Computed values

- α-VO(HPO₄)·2H₂O: r2SCAN+U+rVV10 formation energy relative to the convex hull 0.0 meV/atom, D_calc 2.63 g cm⁻³
- MgAg₂Al in P4/mmm: r2SCAN Ag 4d partial density of states at the Fermi level per eV per Ag atom 0.034, Al 3p partial density of states at the Fermi level per eV per Al atom 0.31